Calculations on an O atom (neighbours Ga at 1.83 Å (which has 4 O), Ga at 1.83 Å (4 O), In at 2.20 Å (6 O)) in underdense amorphous InGaZnO4 of density 5.24 g/cm³ (defect-free, quenched sample 3, 1 eV broadening, energy scale calibrated to ZnO's measured peak) with LAK with a full core hole on r2SCAN geometries (remark: such values missed their lab check; a learned potential made the glass) yield an E_onset (O K-edge, σ = 0.25 Mb) of 532.47 eV, a centre of gravity of the oxygen K-edge X-ray absorption spectrum over 528–548 eV of 538.49 eV and a photon energy at the only peak of the oxygen K-edge X-ray absorption spectrum of 534.4 eV.
With transition-state theory on ωB97M-V//r2SCAN+rVV10 with a CCSD(T) cluster correction, we obtain for the reaction O-SiH2(NHtBu)* + NH3 → O-SiH2(NH2)* + tBuNH2 (co-reactant's ligand exchange; following O-H* + SiH2(NHtBu)2 → O-SiH2(NHtBu)* + tBuNH2; the grafted Si is bonded to one O of the surface) on α-cristobalite SiO2(101) with single silanols (one OH per surface Si) at 4.9 per nm² (1.63 nm² cell) (remark: r2SCAN+rVV10 missed its lab check on barriers; a higher saddle may lie on the way; a lower path may exist; the products lie above the transition state) a log₁₀ of the rate of crossing the barrier from the gas, per free site, in s⁻¹, at p = 1 Torr and T = 100 °C of -4.5, a log₁₀ of the rate of crossing the barrier from the gas, per free site, in s⁻¹, at p = 1 Torr and T = 200 °C of -3.3, a log₁₀ of the rate of crossing the barrier from the gas, per free site, in s⁻¹, at p = 1 Torr and T = 300 °C of -2.6, a log₁₀ of the rate of crossing the barrier from the gas, per free site, in s⁻¹, at p = 1 Torr and T = 400 °C of -2.0, a base-10 logarithm of the rate constant (s⁻¹) at 100 °C, with the adsorbed state as the initial state of -1.2 and a base-10 logarithm of the rate constant (s⁻¹) at 200 °C, with the adsorbed state as the initial state of 1.5.